[GFN1-xTB (tight binding)] Al4PAs3 (C2/m): volume per atom = 17 Å³ per atom
[r2SCAN meta-GGA] AuSnSb2 (Cmmm): volume per atom = 26 Å³ per atom